At the a calculation of masses (PBEsol's bands fitted to HSE06's, without spin-orbit coupling) level, CdMgP$_2$Sr (P3m1) shows an assured conduction-band density of states effective mass at the HSE06 level of 0.24 m_e and a limited electron m*$_{DOS}$ (HSE06) of 0.24 m_e.
According to a calculation of masses (PBEsol's bands fitted to HSE06's, without spin-orbit coupling), HP3-S$_2$Si has an assured conduction-band density of states effective mass at the HSE06 level of 0.48 m_e.
According to a calculation of masses (PBEsol's bands fitted to HSE06's, without spin-orbit coupling), Mg$_2$Sb$_2$Sr (P$\bar{3}$m1) has an assured conduction-band density of states effective mass at the HSE06 level of 1.06 m_e and a limited electron m*$_{DOS}$ (HSE06) of 1.06 m_e.
According to a calculation of masses (PBEsol's bands fitted to HSE06's, without spin-orbit coupling), BeSb$_2$Sr$_2$ (Ibam) has an assured conduction-band density of states effective mass at the HSE06 level of 0.76 m_e.
According to a calculation of masses (PBEsol's bands fitted to HSE06's, without spin-orbit coupling), SSeZr (P2$_1$/m) has an assured conduction-band density of states effective mass at the HSE06 level of 1.17 m_e.